DFT results

At the DFT-r2SCAN level, an amorphous SiO₂/HfO₂ gate stack with 75% Ti–25% Mg oxide dipole layer (remark: a learned potential made the glass) shows a threshold shift of -0.209 V, an added thickness of 2.21 Å and an energy per cation from its crystalline oxide of 0.119 eV.
According to DFT-r2SCAN, amorphous SiO2/HfO2 with an oxide layer of 75% Mo and 25% Al (remark: a learned potential made the glass) has a threshold shift of -0.079 V, an added thickness of 3.91 Å and an energy per cation from its crystalline oxide of -0.041 eV.
According to DFT-r2SCAN, an amorphous SiO₂/HfO₂ gate stack with 75% Ba–25% La oxide dipole layer (remark: a learned potential made the glass) has a threshold shift of -1.27 V, an added thickness of 3.08 Å and an energy per cation from its crystalline oxide of -1.21 eV.
According to DFT-r2SCAN, an amorphous SiO₂/HfO₂ gate stack with 50% Na–50% W oxide dipole layer (remark: a learned potential made the glass) has a threshold shift of -0.954 V, an added thickness of 3.00 Å and an energy per cation from its crystalline oxide of -0.891 eV.
At the DFT-r2SCAN level, an amorphous SiO₂/HfO₂ gate stack with 50% In–50% Mg oxide dipole layer (remark: a learned potential made the glass) shows a threshold shift of -0.242 V, an added thickness of 1.93 Å and an energy per cation from its crystalline oxide of 0.207 eV.
According to DFT-r2SCAN, an amorphous SiO₂/HfO₂ gate stack with 75% Zr–25% Sn oxide dipole layer (remark: a learned potential made the glass) has a threshold shift of -0.150 V, an added thickness of 2.70 Å and an energy per cation from its crystalline oxide of 0.458 eV.
According to DFT-r2SCAN, an amorphous SiO₂/HfO₂ gate stack with 75% Y–25% Ge oxide dipole layer (remark: a learned potential made the glass) has a threshold shift of -0.322 V, an added thickness of 2.60 Å and an energy per cation from its crystalline oxide of -0.008 eV.
At the DFT-r2SCAN level, an amorphous SiO₂/HfO₂ gate stack with 75% Sr–25% Ga oxide dipole layer (remark: a learned potential made the glass) shows a threshold shift of -0.777 V, an added thickness of 2.36 Å and an energy per cation from its crystalline oxide of -0.849 eV.
According to DFT-r2SCAN, an amorphous SiO₂/HfO₂ gate stack with 75% Ge–25% Nb oxide dipole layer (remark: a learned potential made the glass) has a threshold shift of -0.084 V, an added thickness of 2.88 Å and an energy per cation from its crystalline oxide of 0.267 eV.
At the DFT-r2SCAN level, an amorphous SiO₂/HfO₂ gate stack with 75% Ti–25% Y oxide dipole layer (remark: a learned potential made the glass) shows a threshold shift of -0.105 V, an added thickness of 2.47 Å and an energy per cation from its crystalline oxide of 0.044 eV.
At the DFT-r2SCAN level, amorphous SiO2/HfO2 with an oxide layer of 50% Ac and 50% Tm (remark: a learned potential made the glass) shows a threshold shift of -0.462 V, an added thickness of 2.91 Å and an energy per cation from its crystalline oxide of -0.278 eV.
At the DFT-r2SCAN level, amorphous SiO2/HfO2 with an oxide layer of 50% Ac and 50% Sn (remark: a learned potential made the glass) shows a threshold shift of -0.503 V, an added thickness of 3.06 Å and an energy per cation from its crystalline oxide of -0.007 eV.